First-principles data

| crystal | symmetry | system | experimental value | theory | remark | result |
|---|---|---|---|---|---|---|
| In2AlAs3 | No. 156 | - | - | PBE | - | calculated band gap 0.26 eV |
| MAX-phase V2GaN | - | - | - | LDA | - | mean density of states in a window of roughly ±0.4 eV centred on EF 0.761 states/eV per atom |
| TiMoC | No. 156 | - | - | BLYP | - | calculated band gap 0.00 eV |
| PtPdSe4 | P2/m | - | - | PET-MAD-S 1.6 (machine-learned potential) | doubtful: it relaxed to a cell whose proportions differ from the given one's by over 8% | heat of formation -0.38 eV/atom |
| AgNi2Sn | No. 25 | - | - | PBEsol | - | mass density 10.00 g/cm³; avg. NN distance rNN 2.648 Å; unit-cell parameter a 4.346 Å; unit cell dimension b 5.396 Å; cell length c 4.871 Å; average distance between Ni and its 12 nearest neighbours 2.718 Å |
| ordered Mo0.5W0.5B2 | No. 187 | SL with (m, n) = (2, 2) | - | r²SCAN | doubtful: it includes the strain energy of another functional's geometry | heat of formation -0.39 eV/atom |
| ordered In0.5Ga0.5Se0.5Te0.5 | - | 2D slab, bilayer, 0° twist, Se atop Ga | - | PET-OMAD-S+D3(BJ) (machine-learned potential) | - | interlayer binding energy of the bilayer 0.502 J/m² |
| Ti4Ag2LiCu | No. 99 | SL with (m, n) = (1, 1) | - | r2SCAN+D3(BJ) | - | heat of formation -0.03 eV/atom |
| ordered AlAs0.5Sb0.5 | No. 160 | - | - | PET-OMAD-S (machine-learned potential) | - | volume per atom 25.9 Å^3/atom |
| ordered Mg0.5Cd0.5SiP2 | No. 82 | - | - | MACE-MPA-0 (machine-learned potential) | - | volume per atom 21.6 Å^3/atom |
| Zr2SSeTe2 | P3m1 | - | - | PBE+D3(BJ) | - | mass density 5.853 g/cm³; avg. NN distance rNN 2.708 Å; unit-cell parameter a 3.786 Å; cell length c 12.54 Å; average distance between Zr and its 3 nearest neighbours 2.607 Å |
| Li2AgAuPd2O4 | No. 25 | SL with (m, n) = (1, 1) | - | LDA | - | calculated band gap 0.36 eV |
| Hf3ZrSiCN2 | No. 1 | SL with (m, n) = (2, 2) | - | PET-MAD-S 1.6 (machine-learned potential) | - | arithmetic mean of the Voigt and Reuss shear moduli 100.4 GPa; Young's modulus (Voigt–Reuss–Hill average) 249.6 GPa; Voigt-Reuss-Hill Poisson ratio ν_VRH 0.243; polycrystalline longitudinal elastic wave velocity vl 5.386 km/s; aggregate shear-wave velocity VS 3.137 km/s; θD from elastic constants 428.4 K |
| TaN | No. 109 | - | TaN (hexagonal): formation enthalpy -252.5 kJ/mol | SCAN | doubtful: it includes the strain energy of another functional's geometry | heat of formation -1.25 eV/atom |
| Zr2NbNiSi4 | No. 6 | - | - | PBE | - | mass density 5.830 g/cm³; avg. NN distance rNN 2.491 Å; unit-cell parameter a 5.173 Å; unit cell dimension b 3.763 Å; cell length c 6.610 Å; lattice parameter β (conventional cell) 98.86 deg |
| InAlP2 | Pmc21 | - | - | PBEsol | - | mass density 3.720 g/cm³; avg. NN distance rNN 2.408 Å; unit-cell parameter a 3.995 Å; unit cell dimension b 6.925 Å; cell length c 6.575 Å; average distance between In and its 4 nearest neighbours 2.535 Å |
| B2S2Te | - | sheet | - | PBE+D3(BJ) | - | workfunction 3.64 eV |
| Bi2Se2Te | - | 2D slab, parallel bilayer, Se-on-Se stacking | - | r²SCAN | - | VBM depth below vacuum 5.98 eV |
| TiSSe | - | 2D slab, bilayer, 0° twist, Se atop S | - | LDA | - | mean density of states in a window of roughly ±0.2 eV centred on EF 0.260 states/eV per atom |
| ordered Ta0.5Nb0.5C | No. 51 | - | - | PET-OMat-S (machine-learned potential) | - | volume per atom 11.3 Å^3/atom |
| ordered In0.5Ga0.5Se | - | 2D slab, bilayer, one layer rotated by 180°, Se directly above In | - | PBE+D3(BJ) | - | interlayer binding energy of the bilayer 0.293 J/m² |
| ordered RbAu3PI0.5Br0.5 | No. 156 | SL with (m, n) = (2, 2) | - | AM05 | - | volume per atom 30.3 Å^3/atom |
| Ti2NbVSi3Pd | No. 25 | SL with (m, n) = (1, 1) | - | PET-OMAD-S (machine-learned potential) | doubtful: it relaxed to a cell whose proportions differ from the given one's by over 8% | volume per atom 14.1 Å^3/atom |
| ordered GaAlSe1.5S1.5 | No. 1 | SL with (m, n) = (1, 1) | - | WC | - | conduction-band effective mass 0.23 m0 |